| Formula | Space group | Theory | Result | lab value |
|---|---|---|---|---|
| sodium vanadium oxide (NaV6O15) | P-1, triclinic | DFT (r2SCAN) | ΔHf -2.52 eV per atom | NaV6O15 (C2/m): formation enthalpy = -1200 kcal/mol (298 K) |
| VO2(M1) | P21/c | r2SCAN+U | calculated VBM–CBM gap 0.50 eV | band gap = 0.7 eV (300 K) |
| AuZnGa intermetallic | F-43m, cubic | DFT (r2SCAN) | mass per unit volume 10.02 g/cm³; decomposition energy (negative if stable) -1 meV atom⁻¹; E_coh 2.79 eV per atom; N(EF) 0.32 per eV per atom | - |
| FeNiIn intermetallic | F-43m, cubic | DFT (r2SCAN) | mass per unit volume 7.77 g/cm³; decomposition energy (negative if stable) 311 meV atom⁻¹; E_coh 3.75 eV per atom; N(EF) 0.24 per eV per atom | - |
| Sr4Ag6MgHg(AsO4)6 | P-1, triclinic | r2SCANh | magnetic moment 0.00 μB per atom | - |
| cadmium zinc beryllium selenide (CdZn4Be3Se8) | P1, triclinic | DFT (r2SCAN) | mass per unit volume 5.06 g/cm³; decomposition energy (negative if stable) 34 meV atom⁻¹; E_coh 3.25 eV per atom | - |
| Ti4Co2Au2Zn intermetallic | I4/mmm, tetragonal | DFT (r2SCAN) | K0 149 GPa | - |
| V2(PO4)3 | R-3 | r2SCAN+U | ΔHf -2.41 eV per atom | - |